DFT results

- HoRuIrSi2 (#129): r²SCAN (remark: 4f moments left out) net moment 0.00 μB per atom